r²SCAN+rVV10 run on La₂ICl₂ [C2/m] finished: volume = 33.2 Å3/atom